Simulation summary

Formula; Symmetry; Case; Functional; Remark; E_surf [J m⁻²]
tetragonal Y-Sc-Cu compound Y2ScCu3(101) slab; P4/mmm; 12.7-Å-thick slab; SOGGA; doubtful: it includes the strain energy of another functional's geometry; 1.64